| Crystal | System | Functional | Remark | Result |
|---|---|---|---|---|
| a-InGaZnO4 | O atom (bonded to 2 In and 1 Ga; 2.81 Å from the defect) at interstitial H (charge +1; as a hydroxyl; nearest metals Zn at 2.3 Å, Zn at 2.3 Å, Zn at 2.5 Å, In at 2.6 Å and Ga at 2.9 Å) | LAK on r²SCAN geometries | such values missed their lab check; a learned potential made the glass | ¹⁷O QCC (C_Q) 4.29 MHz |
| zinc-blende Si0.5Ge0.5 | B substituting for Ge next to a H interstitial (B(Ge)–H(i)), an ordered alloy, charge 0, atom: B with 1 H at 1.35 Å and 3 Si at 2.07 Å, part of the defect | HSE06 ΔSCF on r²SCAN geometries | such values missed their lab check, which had only other elements; one k-point can split like atoms by about 0.3 eV | B 1s XPS chemical shift vs. B on the Ge site (q = -1) 0.95 eV |
| amorphous indium-gallium oxide (1:1 In:Ga) | O atom (bonded to 4 In; 3.54 Å from the defect) at an O vacancy holding one H (charge -1; as H on metal; the missing O was bonded to 4 In; nearest metals In at 2.1 Å, In at 2.3 Å, In at 2.3 Å, In at 2.6 Å and Ga at 3.1 Å) | DFT-r2SCAN | such values missed their lab check; a learned potential made the glass; it may ionize in a larger cell; metals trap two of the electrons, and in HSE06 such forms are almost never as stable as charge +1 | ¹⁷O QCC (C_Q) 2.10 MHz; asymmetry parameter η of the electric field gradient tensor 0.53 |
| InGaZnO4 in the R3m structure with 11.1% Al occupancy of the Zn positions (dopant density 1.4×10²¹ cm⁻³) | crystal with separate Ga and Zn layers, neutral dopants in a periodic supercell, undoped r2SCAN lattice parameters, without SOC | HSE06 on r²SCAN geometries | not checked against measurements | Fermi level relative to the conduction band minimum of the undoped host at the same electron concentration with a jellium background 1.374 eV |
| gaseous PdCl2 | - | PBE0-D3(BJ) | spin-orbit coupling is treated only roughly | Pd-Cl bond distance, center to ligand 2.206 Å; IAO partial charge of the central Pd atom 0.82 e; Bader charge of the central Pd atom 0.81 e |
| Ru (0001), bare | reaction Ta(NMe2)5 → C10H29N5Ta* + H* (by C-H scission; Ta(NMe2)5 = pentakis(dimethylamido)tantalum) at a full inhibitor layer of acetylacetone (enol) (bound by Hacac → C5H7O2* + ½ H2; 2.5 per nm²), less one molecule per cell,, surface cell area 1.57 nm² | rev-vdW-DF2//r²SCAN+rVV10 | not checked against measurements | TS energy relative to separated reactants -0.07 eV; ΔE‡ (from the adsorbed state) 0.86 eV; TS energy on the inhibited surface relative to that on the uninhibited surface, each at its best site 1.39 eV |
| wurtzite GaN with Sc on 8.33% of the cation sites | (0001) film at +3% biaxial strain, one quasi-random Ga44Sc4N48 cell, single domain | DFT (LDA) | not checked against measurements | second-order elastic constant C11 295 GPa; second-order elastic constant C12 100 GPa; second-order elastic constant C13 97 GPa; second-order elastic constant C33 294 GPa; second-order elastic constant C44 95 GPa |
| Ni–Ag pair (neutral atoms, isolated) | lowest-energy state found, with respect to the isolated atoms | scalar-relativistic ωB97M-V | not checked against measurements | interaction potential at an internuclear distance of 0.3 Å 8320.0 eV; interaction potential at an internuclear distance of 0.35 Å 5593.2 eV; interaction potential at an internuclear distance of 0.4 Å 3882.4 eV; interaction potential at an internuclear distance of 0.45 Å 2792.2 eV; interaction potential at an internuclear distance of 0.5 Å 2036.5 eV; interaction potential at an internuclear distance of 0.6 Å 1063.0 eV |
| otherwise bare amorphous HfO2 slab carrying 7.5 adsorbed HBr per nm² | 1.20 nm² supercell | r²SCAN+rVV10 | a rebuilt layer, which a real surface needn't reach; one patch of a glass that a learned potential made | avg. Bader partial charge prior to modification, surface O binding 1 added H -1.32 e; q_O from Bader analysis, averaged over surface O with 1 bonded added H, after modification -1.33 e; dbb(O–Hf), mean over intact back bonds, before modification, surface O bonded to 1 added H 2.124 Å; mean bond distance from surface O carrying 1 added H to its back-bonded Hf neighbours, intact bonds, after modification 2.224 Å |
| amorphous oxide with a metal composition of In:Ga:Zn = 3:1:1 | O atom (bonded to 3 In and 1 Zn; 2.90 Å from the defect) at an O vacancy holding one H (charge +1; as H on metal; the missing O was bonded to 3 In and 1 Ga; nearest metals Ga at 1.7 Å, In at 2.3 Å, In at 2.6 Å, In at 2.7 Å and In at 3.3 Å) | LAK on r²SCAN geometries | such values missed their lab check; a learned potential made the glass | ¹⁷O QCC (C_Q) 1.89 MHz |
| ZrO2 (Pca2₁) | coherently strained (111) film, +3% biaxial, single ferroelectric domain, 1-axis long, 3-axis parallel to the fluorite-referenced polarization | DFT (LDA) | not checked against measurements | second-order elastic constant C11 303 GPa; second-order elastic constant C22 370 GPa; second-order elastic constant C33 368 GPa; second-order elastic constant C23 114 GPa; second-order elastic constant C13 86 GPa; second-order elastic constant C12 107 GPa |
| C interstitial near the SiO2/4H-SiC(11-20) interface | in a-SiO2, 2.2 Å from interface 1, bonded to 1 O + 1 Si for q = +2 and 1 O + 2 Si for q = -2 | DFT-HSE06 | one site in one model; includes a wider rearrangement of the stack; not converged with the cell's size; this method missed its lab check | effective electron correlation energy, U_eff, of the defect in charge state -1 0.73 eV |